Computed values

formula	space group	theory	log moment slope with log volume	hydrostatic bulk modulus [GPa]
FeIr₅	#10	r2SCAN meta-GGA	0.76	329
NiAuF	#36	r2SCAN meta-GGA	0.17	80.2